First-principles data

Crystal  Space group  Functional  Result
NbS2  R-3m, No. 166  r²SCAN+rVV10  unscreened plasma energy of free electrons 4.40 eV; least unscreened plasma energy over polarisations 1.34 eV; lowest plasmon 21.37 eV; plasmonic quality −ε1/ε2 at 633 nm 0.14; sunlight absorbed by an opaque piece 56 %; daylight through a 10 nm film 66 %
CaLa5  P-62m, No. 189  r²SCAN  magnetic moment 0.00 μB per atom
RbCo2As2  I4/mmm, No. 139  r²SCAN  volume 20.2 Å³ per atom
Pb3TiO6  Cmc21, No. 36  r²SCAN  hole mass (along a) 0.84 m_e; hole mass (along b) 3.6 m_e; hole mass (along c) 4.1 m_e
TeSe2  C2  r²SCAN+rVV10  bulk modulus 22 GPa
RbLuGeS3  P21/m, No. 11  r²SCAN+rVV10  electrons per atom (filled shells, Rb 4p) 6.0; band centre from the valence band top (filled shells, Rb 4p) -11.13 eV; electrons per atom (filled shells, Lu 5d) 1.9; electrons per atom (filled shells, Lu 4f) 14; band centre from the valence band top (filled shells, Lu 4f) -4.25 eV; electrons per atom (filled shells, Ge 4s) 1.6
CaAg(CO3)2  C2/c, No. 15  r²SCAN  field gradient Vzz (C) 2.96 ×10²¹ V/m²; field gradient's asymmetry (C) 0.09
Ca2Pt2Sb  C2/c, No. 15  r²SCAN  interband ε2 (0.5 eV) 30; interband ε2 (0.75 eV) 18; interband ε2 (1 eV) 21; interband ε2 (1.25 eV) 18; interband ε2 (1.5 eV) 13; interband ε2 (2 eV) 15
La3Rh2Ir7  R-3m, No. 166  r²SCAN  reflectance (450 nm) 60 %; reflectance (550 nm) 64 %; reflectance (633 nm) 65 %; reflectance (650 nm) 65 %
GeSi  P-3m1  r²SCAN  mean Bader basin volume (Ge) 22.2 Å³; mean Bader basin volume (Si) 20.6 Å³
VFe2Pd8  C2/m  r²SCAN  states at the Fermi level 0.62 per eV per atom
Mg2SnBi  P4/mmm  r²SCAN+rVV10  electrons per atom (filled shells, Sn 5s) 1.8; band centre from the Fermi level (filled shells, Sn 5s) -7.13 eV; electrons per atom (filled shells, Sn 5p) 3.3; band centre from the Fermi level (filled shells, Sn 5p) -2.90 eV; electrons per atom (filled shells, Bi 6s) 1.9; band centre from the Fermi level (filled shells, Bi 6s) -11.31 eV
Ba3PS  P21/m, No. 11  r²SCAN+rVV10  elastic constant (C44) 10.3 GPa; elastic constant (C55) 10.9 GPa; elastic constant (C66) 10.0 GPa; elastic constant (C15) 2.2 GPa; elastic constant (C25) 1.3 GPa; elastic constant (C35) 5.8 GPa
Mg7Ag3  C2/m, No. 12  r²SCAN  interband ε2 (3 eV) 4.9; interband ε2 (5 eV) 0.99
PbN2Cl2  C2/m, No. 12  r²SCAN+rVV10 shifted to the HSE06 gap  refractive index at 589 nm (at 23° from c) 1.78; refractive index at 589 nm (along b) 1.86; refractive index at 589 nm (at 14° from a) 1.89
Y3NiAg  C2/m, No. 12  r²SCAN  nearest neighbours (Ni–Ni) 2.50 Å; nearest neighbours (Y–Ni) 2.68 Å; nearest neighbours (Ag–Ag) 2.77 Å